* clean Pt(111) surface, reaction RuO4 → RuO3* + O*, in-plane cell area 1.07 nm²: r2SCAN+rVV10 (remark: a structure isn't fully relaxed) qB(reacting Pt, TS) from Bader charge analysis 0.10 e, qB(reacting Ru, TS) from Bader charge analysis 1.89 e, qB(reacting O, TS) from Bader charge analysis -0.81 e